DFT results

With PBEsol, we obtain for Ni substituting for Cu (site 2 of 3) in Pd4AuCu3 [P4/mmm] (1 in 12) a lattice constant a of 3.846 Å, a lattice constant c of 7.412 Å, a mean distance from the doped site to its 12 nearest neighbours of 2.632 Å and a change in volume per atom of -0.187 %.

Calculations on a selenium dopant on an oxygen site in tetragonal rutile vanadium dioxide (12.5% Se-doped) with r2SCAN yield a lattice constant a of 4.991 Å, a lattice constant c of 2.902 Å, a mean distance from the doped site to its 3 nearest neighbours of 2.429 Å and a change in volume per atom of 21.54 %.